Simulation summary

| compound | space group | case | functional | remark | result |
|---|---|---|---|---|---|
| monoclinic HfO2 | P21/c | F on O's site next to Si on Hf's site, charge 0, spin 1/2, on the O site with 3 Hf at a mean 2.08 Å, about C1 symmetry, nucleus: O with 1 Si at 1.72 Å and 3 Hf at 2.19 to 2.37 Å, 1.72 Å from the atom with the most spin | HSE06 | - | principal component of A(¹⁷O) with the smallest absolute value -38.5 MHz; ¹⁷O principal hyperfine coupling constant (middle by magnitude) -38.7 MHz; largest-magnitude principal value of the ¹⁷O hyperfine tensor -57.6 MHz; core-polarisation term of the isotropic ¹⁷O HFCC 4.13 MHz |
| AbbA BcA-stacked HfSSe/GaSe heterobilayer with HfSSe on top (Se-Hf-S from the bottom) | - | registry given bottom first, anions in caps, strained to a shared lattice constant a | rev-vdW-DF2 with spin-orbit coupling | not checked against measurements | E_VBM relative to the top-surface vacuum level, at k = Γ + 0.14(K − Γ) -5.879 eV; layer 1 contribution to the VBM (layers counted from the bottom) 77 %; layer 2 contribution to the VBM (layers counted from the bottom) 23 %; E_CBM(M) − E_vac (top side) -5.149 eV; layer-resolved CBM weight (layer 1, numbered bottom to top) 0.00 %; layer-resolved CBM weight (layer 2, numbered bottom to top) 100 % |
| SiBr2I(ads) → SiBr2(ads) + I(ads) on tetragonal MoSi2(110) (Mo/Si termination) | - | - | harmonic transition-state theory on rev-vdW-DF2 | this method missed its lab check on barriers; further bonds break past the saddle | log10 of the forward rate constant in s⁻¹ at 200 °C 10.8; log10 of the forward rate constant in s⁻¹ at 300 °C 11.1; log10 of the forward rate constant in s⁻¹ at 400 °C 11.3; base-10 logarithm of the per-site reverse rate constant in s⁻¹ at 300 °C and unit coverages 8.3 |
| Ti atom inserted into amorphous Ni60Nb40 | - | seeded in the largest open-volume sites and relaxed, site-averaged | r2SCAN | a learned potential made the glass | Bader partial charge of titanium at rest, not at the saddle point 1.17 e; volume enclosed by the zero-flux surfaces around Ti at its equilibrium site 9.9 Å^3; Ti magnetic moment at the energy minimum 0 μ_B; nearest-neighbor distance of Ti in the relaxed structure 2.30 Å |
| •N≡Ga3 dangling bond with an added F, near the interface of Al2SiO5 on GaN(0001) | - | at a depth of 1.2 Å in GaN, measured from interface 2 between its N face (000-1) and Al2SiO5 | HSE06 | one site in one model; a lower structure may be missing; the passivant doesn't stay bonded at the defect; the defect moves or rebonds away from this site; its depth differs with its charge; this method missed its lab check | Fermi level position above the GaN VBM where the stable charge state changes between 0 and -1 0.78 eV; Fermi level position above the GaN VBM where the stable charge state changes between -1 and -2 2.16 eV |
| alpha-Al2O3 | R-3c | Y on Al's site next to a vacancy of O, charge +1, spin 1/2, about C1 symmetry, nucleus: Al with 5 O at 1.75 to 1.97 Å, 3.83 Å from the atom with the most spin | DD-PBE0 on HSE06 geometries | - | ²⁷Al quadrupolar coupling constant 5.98 MHz; spin density integrated over the atom's Voronoi cell 0.082 electrons |
| otherwise uncovered (110) surface of GaAs | - | reaction C2H5* + H* → C2H6(g) (recombinative desorption) at two top atoms that face each other across a trough (Ga-C2H5 and As-H), 1.35 nm² surface cell | transition-state theory on ωB97M-V//r²SCAN+rVV10 | r2SCAN+rVV10 missed its lab check on barriers | log₁₀ of the first-order rate constant for barrier crossing at 400 °C, in s⁻¹ 2.8; log₁₀ of the first-order rate constant for barrier crossing at 550 °C, in s⁻¹ 4.6; log₁₀ of the first-order rate constant for barrier crossing at 700 °C, in s⁻¹ 5.9 |
| Al4Ca | I4/mmm, #139 | C_Ca-derived rearranged defect | r2SCAN | a host atom left its site as it relaxed; may depend on the cell's size | relaxation volume V_rel calculated with a supercell of 180 lattice sites -23.9 Å^3; minimum interatomic distance between the defect atom and Al 1.97 Å; distance between the C defect atom and the centre of its original site 2.24 Å |
| V_In near the Al2O3/In-terminated InP(001) interface | - | site 3.5 Å inside InP from interface 1, where the upper (001) face of InP, terminated by cations, meets Al2O3, with 4 P nearest neighbours | r2SCAN | one site in one model; one charge is only metastable; the defect moves or rebonds away from this site; the same calculation in HSE06 missed its lab check | Fermi level position above the InP VBM where the stable charge state changes between +1 and 0 1.07 eV; Fermi level position above the InP VBM where the stable charge state changes between 0 and -3 1.15 eV |
| CH3I(ads) on the mixed Si–Ti termination of C54-TiSi2(131) (unit cell edges a < b < c) | - | - | RPBE//rev-vdW-DF2 | the same calculation in rev-vdW-DF2 missed its lab check on binding energies | harmonic Gibbs free energy of adsorption at 10 Pa and 200 °C 0.68 eV; harmonic Gibbs free energy of adsorption at 10 Pa and 300 °C 0.90 eV; harmonic Gibbs free energy of adsorption at 10 Pa and 400 °C 1.12 eV |
| Si2H6* on Cl-precovered Ni-terminated δ-Ni2Si(100) (cell axes ordered b < a < c, 5.7 Cl per nm²) | - | surface cell area 1.05 nm² | RPBE//rev-vdW-DF2 | the same calculation in rev-vdW-DF2 missed its lab check on clean surfaces; the layer rearranges into a higher form than its reference, and a lower one may exist; it may split as it lands | adsorbate binding energy (negative = attractive) -0.49 eV; change in E_ads with respect to the pristine surface (positive = less strongly bound) 1.57 eV |
| wurtzite GaN | P63mc, #186 | substitutional Mg impurity at the Ga site complexed with a substitutional Zn impurity at the Ga site, charge-state-specific ground-state geometry | HSE06 | the pair may not be bound; not checked against measurements | change in charged-state formation energy at E_F = VBM, q = -2, hydrostatic ΔV/V = -1.5% 106 meV; change in charged-state formation energy at E_F = VBM, q = -2, hydrostatic ΔV/V = +1.5% -109 meV; ΔE_form (-2% biaxial strain, (001) plane, q = -2, E_F at VBM) 96 meV; ΔE_form (+2% biaxial strain, (001) plane, q = -2, E_F at VBM) -432 meV; strain-induced shift in formation energy for the lowest-energy defect orientation, uniaxial stress along [100], -1% strain, q = -2, E_F = E_VBM -57 meV; strain-induced shift in formation energy for the lowest-energy defect orientation, uniaxial stress along [100], +1% strain, q = -2, E_F = E_VBM -99 meV |
| ordered Ga0.875Al0.125As | F-43m, #216 | substitutional Si impurity at the Ga site, ordered compound, not a random alloy, Wyckoff site 4a, 4 × As at d_avg = 2.46 Å | DD-RSH-CAM | this method missed its lab check | highest stable charge q 1 e; lowest stable defect charge state 0.00 e |
| otherwise H-terminated Si(001)-2×1 | - | band of the Si-H stretch of SiH3 bonded to Si (mixed with the Si-H stretch of SiH3 bonded to C; one mode per cell) at the reacting site after the step Si2H6(g) → SiH3* + SiH3* (at the two atoms of one dimer (bare Si and bare C)), cell area 2.4 nm² | PBEsol | the product may have lower forms | vibrational frequency in the harmonic approximation 2133 cm-1 |
| antipolar orthorhombic (Pbca) HfO2 with Ga on 9.38% of the cation sites and P on 9.38% of the cation sites | - | stress-free, one quasi-random Hf26Ga3P3O64 cell | r²SCAN+rVV10 | - | ECN(O) 2.8; mean O bond length 2.000 Å |
| cassiterite (SnO2) | - | substitutional Sc impurity at the Sn site, charge-state-specific ground-state geometry | HSE06 | the supercell may bias an open shell's anisotropy; not checked against measurements | formation energy sensitivity to equibiaxial tensile strain in the (001) plane for the defect with charge 0, ∂E_form/∂ε -54 meV/%; dE_f/dε (uniaxial stress ∥ [100], tensile ε > 0, q = 0) -11 meV/% |
| WO2Cl2* dissociation into WO2Cl* and Cl* on the Si-terminated (112) surface of tetragonal WSi2 with 12.1 preadsorbed O atoms per nm² | - | surface cell area 1.24 nm² | r²SCAN+rVV10//rev-vdW-DF2 | the same calculation in rev-vdW-DF2 missed its lab check on clean surfaces' barriers; the surface itself rearranges; the layer rearranges into a higher form than its reference, and a lower one may exist; an adsorbed state may be short-lived; it may split as it lands; the saddle has no imaginary mode on a rigid slab; may include a further rebuilding of the surface | forward activation barrier from the adsorbed reactant 1.27 eV |
| cubic diamond (C) | - | interstitial C complexed with interstitial C, C1-symmetric defect with net charge -1 | r2SCAN | - | carbon–carbon bond distance (shortest in the defect centre) 1.280 Å; bond length C–C, 2nd shortest at the defect 1.352 Å; total spin magnetic moment 1 μ_B |
| Si-substituted BP (F-43m, B-site dopant fraction 6.25%, dopant concentration 2.7×10²¹ cm⁻³) | - | periodic neutral impurities, r2SCAN lattice of the undoped host, spin-orbit coupling neglected | HSE06 on r²SCAN geometries | not checked against measurements | electron Fermi energy (E_F − E_c) with the donors replaced by host atoms and their electrons compensated by jellium 0.486 eV |
| Mo3Al | Pm-3n, #223 | vacancy-mediated migration of La, substituting for Mo, as a complex with a vacant Mo site | r2SCAN | not checked against measurements; activation energies built on it missed their lab check | migration barrier E_m (∥ [010]) 5.34 eV; upper bound on the migration barrier for three-dimensional diffusion 5.64 eV; highest saddle-point energy for solute jumps, relative to the most stable solute–vacancy pair 5.34 eV |
| a single Co adatom on two layers of pseudomorphic Ag on Ru(0001) | - | - | r²SCAN+rVV10 | this method missed its lab check on metal adatoms; a lower site may have been missed; the added element's arrangement is assumed; one such structure, met by chance | ΔE_ads relative to the free atom, after incorporation into or rearrangement of the surface -3.328 eV |
| Ni atom inserted into amorphous Si4O5N2 | - | total charge 0, sample mean over the set of cells | r2SCAN | not checked against measurements; a learned potential made the glass; a saddle is unconfirmed | migration barrier over 10 Å from the lowest-energy site 2.61 eV |
| F on IrSi(011) (b < a < c), Si-terminated and precovered with 15.3 Si adatoms/nm² | - | surface cell area 1.57 nm² | rev-vdW-DF2 | this method missed its lab check on clean surfaces; the surface itself rearranges; the layer is metastable | adsorbate binding energy (negative = attractive) -5.73 eV; change in E_ads with respect to the pristine surface (positive = less strongly bound) -0.21 eV |
| Cd | P63/mmc, #194 | decohesion between adjacent (10-10) planes, interlayer spacing 1.71 Å at the cleavage plane, 2.96 Å × 11.61 Å reconstruction cell | PBEsol on rescaled r²SCAN geometries | not checked against measurements; may depend on the slab's thickness | relaxed work of separation W_sep for the lowest-energy structure found with r2SCAN (both surfaces combined) 1.293 J m⁻² |